First-principles data

Q: What does DFT (PBEsol) give for InB3NP3 (Pm) (at p = 12 GPa) (remark: doubtful)?
A: The refractive index at 589 nm is 3.171 and the extinction coefficient at 589 nm is 2.691.

Task: estimate the DFT (PBEsol) result for alpha-tantalum hemicarbide (P-3m1).
Answer: refractive index at 589 nm 3.412 and refractive index at 193 nm 2.178

Q: What does DFT (r2SCAN) give for ordered SrMgSi0.5Ge0.5 (Pmc2_1) (remark: doubtful)?
A: The refractive index at 589 nm is 4.726.

Task: estimate the DFT (PBEsol) result for lanthanum iridium oxide (La6IrO12) (R-3).
Answer: refractive index at 589 nm 1.945, refractive index at 193 nm 2.395 and extinction coefficient at 193 nm 1.012

Q: What does DFT (r2SCAN) give for B2 NiTi (Pm-3m) (remark: doubtful: two programs disagree under PBEsol)?
A: The refractive index at 589 nm is 3.171 and the extinction coefficient at 193 nm is 1.965.

Task: estimate the DFT (PBEsol) result for body-centered cubic niobium (ε_biax = +1.6% in the (110) plane, all other strains zero) (remark: doubtful: two programs disagree under PBEsol).
Answer: refractive index at 589 nm 2.996
Experiment gives unstrained Nb (Im-3m) a refractive index of 2.83 (at 632.8 nm).

Q: What does DFT (PBEsol) give for V5Ir (Cmmm) (at 8 GPa) (remark: doubtful: two programs disagree under PBEsol)?
A: The refractive index at 589 nm is 3.485, the extinction coefficient at 589 nm is 4.149 and the extinction coefficient at 193 nm is 2.610.

Task: estimate the DFT (PBEsol) result for CrAs (I41md) (on the lattice of VAs) (remark: doubtful: two programs disagree under PBEsol).
Answer: refractive index at 589 nm 3.187 and extinction coefficient at 589 nm 2.261

Q: What does DFT (PBEsol) give for Ta2NbWCo8 intermetallic (P-4m2)?
A: The refractive index at 589 nm is 2.638 and the refractive index at 193 nm is 1.290.

Q: What does DFT (r2SCAN) give for TiMn4Al intermetallic (F-43m) ((111) in-plane biaxial strain of -4.5%) (remark: doubtful: two programs disagree under PBEsol)?
A: The refractive index at 589 nm is 3.615, the extinction coefficient at 589 nm is 4.841 and the extinction coefficient at 193 nm is 2.606.

Task: estimate the MS-B86bl result for MgCuSTe (P4/mmm) (at p = 3 GPa).
Answer: refractive index at 589 nm 1.618, extinction coefficient at 589 nm 0.844, refractive index at 193 nm 2.155 and extinction coefficient at 193 nm 1.816

Q: What does DFT (r2SCAN) give for hafnium silicide (Hf5Si3) (P6_3/mcm) (remark: doubtful: two programs disagree under PBEsol)?
A: The refractive index at 589 nm is 3.660 and the extinction coefficient at 589 nm is 3.125.